Computed values

At the harmonic transition-state theory on RPBE//rev-vdW-DF2 level, the elementary step CHCHC* + * → CHC* + CH* on Ru(10-11) shows a log10 of the forward rate constant in s⁻¹ (200 °C) of 7.4, a log10 of the forward rate constant in s⁻¹ (300 °C) of 8.4, a log10 of the forward rate constant in s⁻¹ (400 °C) of 9.1 and a log10 of the backward rate constant in s⁻¹ (300 °C, per site at unit coverages) of 2.0.